Simulation summary

Q: What does PBE+D3(BJ) give for rhombohedral cadmium chloride (CdCl2) (space group R-3m, No. 166)?
A: The crystal density is 4.057 g/cm3, the mean nearest-neighbour (NN) spacing is 2.655 Å, the a-axis lattice constant is 3.858 Å and the Cd-site bond length averaged over the 6 nearest neighbours is 2.655 Å.
As measured, CdCl2 (R-3m) has a density of 4.08 g/cm³ (rhombohedral, 298 K) and a = 3.854, c = 17.46 Å (hexagonal).

Task: estimate the DFT (PBE) result for hexagonal Hf3Si3N8 (space group P-6, No. 174).
Answer: crystal density 6.297 g/cm3, mean nearest-neighbour (NN) spacing 1.839 Å, a-axis lattice constant 8.378 Å, lattice constant c 3.174 Å and Hf-site bond length averaged over the 4 nearest neighbours 2.035 Å

Q: What does r2SCAN meta-GGA give for trigonal SrZn2N2 (space group P-3m1, No. 164)?
A: The crystal density is 6.064 g/cm3, the mean nearest-neighbour (NN) spacing is 2.234 Å, the a-axis lattice constant is 3.534 Å, the lattice constant c is 6.237 Å and the N-site bond length averaged over the 4 nearest neighbours is 2.141 Å.

Task: estimate the DFT (PBE) result for monoclinic CdSnO2 (space group Pm, No. 6).
Answer: crystal density 6.116 g/cm3, mean nearest-neighbour (NN) spacing 2.155 Å, a-axis lattice constant 5.175 Å, b-axis length 3.555 Å, lattice constant c 11.65 Å and interaxial angle β in the conventional cell 91.55 degrees

Q: What does DFT (PBE) give for monoclinic Ga5AlSbAs5 (space group Pm, No. 6)?
A: The crystal density is 4.861 g/cm3, the mean nearest-neighbour (NN) spacing is 2.500 Å, the a-axis lattice constant is 7.146 Å, the b-axis length is 4.126 Å, the lattice constant c is 10.10 Å and the interaxial angle β in the conventional cell is 90.02 degrees.

Task: estimate the DFT (PBEsol) result for IrCu (space group R-3m).
Answer: crystal density 16.41 g/cm3, mean nearest-neighbour (NN) spacing 2.609 Å, a-axis lattice constant 2.662 Å, lattice constant c 12.65 Å and minimum distance from Ir to any other atom 2.609 Å

Q: What does DFT (PBE) give for tetragonal NiCoPd (space group I4mm, No. 107)?
A: The crystal density is 9.915 g/cm3, the mean nearest-neighbour (NN) spacing is 2.515 Å, the a-axis lattice constant is 2.639 Å, the lattice constant c is 10.78 Å and the Ni-site bond length averaged over the 4 nearest neighbours is 2.453 Å.

Task: estimate the PBE+D3(BJ) result for monoclinic Sn2Mo2Se7Te (space group Pm, No. 6).
Answer: crystal density 6.280 g/cm3, mean nearest-neighbour (NN) spacing 2.590 Å, a-axis lattice constant 5.755 Å, b-axis length 3.516 Å, lattice constant c 14.50 Å and interaxial angle β in the conventional cell 90.09 degrees

Task: estimate the DFT (PBE) result for rhombohedral Sc2InAlO6 (space group R3, No. 146) (R3 ordering, 77% unlike pairs).
Answer: crystal density 4.776 g/cm3, mean nearest-neighbour (NN) spacing 1.997 Å, a-axis lattice constant 5.278 Å and lattice constant c 28.34 Å

Q: What does r2SCAN meta-GGA give for Ta3WSe8 (space group Cmmm)?
A: The crystal density is 8.206 g/cm3, the mean nearest-neighbour (NN) spacing is 2.520 Å, the a-axis lattice constant is 8.876 Å, the b-axis length is 8.902 Å, the lattice constant c is 6.959 Å and the Se-site bond length averaged over the 3 nearest neighbours is 2.558 Å.
When W0.25Ta0.75Se2 (alloy, CdCl2 type, R-3m) is measured, the density is 8.79 g/cm³ (powder, X-ray density).

Q: What does rev-vdW-DF2 give for CrOCl (space group P2/c)?
A: The crystal density is 3.676 g/cm3, the mean nearest-neighbour (NN) spacing is 2.083 Å, the a-axis lattice constant is 3.154 Å, the b-axis length is 7.663 Å, the lattice constant c is 4.945 Å and the interaxial angle β in the conventional cell is 128.6 degrees.
When CrOCl (Pmmn) is measured, the density is 3.5 g/cm³.

Task: estimate the r2SCAN meta-GGA result for orthorhombic gallium antimonide (GaSb) (space group Cmcm, No. 63) (under 2 GPa).
Answer: crystal density 6.912 g/cm3, mean nearest-neighbour (NN) spacing 2.793 Å and minimum distance from Ga to any other atom 2.793 Å
Experiment gives GaSb (zincblende, F-43m) at ambient pressure a density of 5.62 g/cm³.